Simulation summary

crystal & space group & system & theory & remark & result & observed \\
\hline
L12 Ni3Fe & - & - & PBEsol & - & density of states within about 0.4 eV of the Fermi level 0.869 states/eV per atom; spin polarisation near the Fermi level -59.85 %; largest spin moment on one atom 2.871 μB & ordered moment = 2.97 μB (Cu3Au type (L1_2), for Fe, 298 K, neutron diffraction and magnetization) \\
trigonal V2W7 & P-3m1, No. 164 & Re(W) defect (next to 1 V and 7 W), 1 in 28 & HISS & - & density of states within about 0.4 eV of the Fermi level 0.320 states/eV per atom & - \\
monoclinic In2GaP3 & C2/m, No. 12 & - & r2SCAN & - & density of states within about 0.4 eV of the Fermi level 0.462 states/eV per atom & - \\
rhombohedral FeCo3Si4 & R3, No. 146 & neutral Co(Si) defect (next to 5 Co, 2 Fe and 6 Si), 32-atom cell & HISS & - & density of states within about 0.4 eV of the Fermi level 0.113 states/eV per atom; spin polarisation near the Fermi level 72.48 %; net spin moment of the cell 13 μB; largest spin moment on one atom 1.883 μB & - \\
orthorhombic WMo2VTe8 & Pmm2, No. 25 & - & r2SCAN+rVV10 & - & density of states within about 0.4 eV of the Fermi level 0.322 states/eV per atom; spin polarisation near the Fermi level -16.73 %; largest spin moment on one atom 1.238 μB & - \\
tetragonal MgSc2Pd3 & P4/mmm, No. 123 & neutral v(Pd) defect (next to 6 Pd and 8 Sc), 24-atom cell & OFR2 & - & density of states within about 0.4 eV of the Fermi level 0.573 states/eV per atom & - \\
hexagonal tin ditelluride & P63mc, No. 186 & S(Te) defect (site 1 of 2), 1 in 16 & r2SCAN-L & - & density of states within about 0.4 eV of the Fermi level 0.457 states/eV per atom & - \\
2H-NbS2 & P63/mmc & - & LDA (VWN) & - & density of states within about 0.4 eV of the Fermi level 0.720 states/eV per atom & - \\
tetragonal ZnAl & P4/mmm, No. 123 & Mg(Zn) defect, 1 in 16 & HISS & - & density of states within about 0.4 eV of the Fermi level 0.282 states/eV per atom & - \\
hexagonal CaNi2Zn3 & P6/mmm, No. 191 & - & PBEsol & doubtful & density of states within about 0.4 eV of the Fermi level 0.460 states/eV per atom & - \\
Y3IrPd2Al3 & P31m & - & PBEsol & - & density of states within about 0.4 eV of the Fermi level 0.701 states/eV per atom & - \\
trigonal NbWSe2Te2 & P3m1, No. 156 & - & r2SCAN+rVV10 & - & density of states within about 0.4 eV of the Fermi level 0.434 states/eV per atom & - \\
tetragonal Fe2NiB2 & P4/mbm, No. 127 & Pt(Ni) defect, 1 in 8 & r2SCAN & - & density of states within about 0.4 eV of the Fermi level 0.527 states/eV per atom; spin polarisation near the Fermi level -31.28 %; net spin moment of the cell 37.52 μB; largest spin moment on one atom 2.253 μB & - \\
B2 TiRu & Pm-3m & Mn substituting for Ru, 1 in 16 & HSE06 & doubtful: the average over energy may be far from the value at the Fermi level itself, and can even change the other way & density of states within about 0.4 eV of the Fermi level 0.152 states/eV per atom & - \\
cubic TiRhCuAl & F-43m, No. 216 & neutral v(Cu) defect, 32-atom cell & r2SCAN+D3(BJ) & - & density of states within about 0.4 eV of the Fermi level 0.682 states/eV per atom & - \\
orthorhombic Ba2CuGeSi2 & Fmmm, No. 69 & neutral Ge(Si) defect, 24-atom cell & HSE06 & - & density of states within about 0.4 eV of the Fermi level 0.212 states/eV per atom & - \\